DFT results

| compound | space group | case | method | remark | result |
|---|---|---|---|---|---|
| LiAsSe2 | P4/mmm | - | PBE | doubtful: it includes the strain energy of another functional's geometry | relative energy vs. the Cc polymorph 102.5 meV/atom |
| V2SSe2 | P-3m1 | at 2 gigapascals | LDA | - | magnetization M 0.23 Bohr magnetons per atom |